First-principles data

Ag at the Σ9 (221)[1-10] symmetric tilt grain boundary in fcc Cu, one solute atom per 0.77 nm² / DFT-r2SCAN (remark: not checked against measurements) / free-surface segregation energy from a substitutional site in bulk Cu (negative if bound) (solute at its most stable site on either fracture surface): -0.76 eV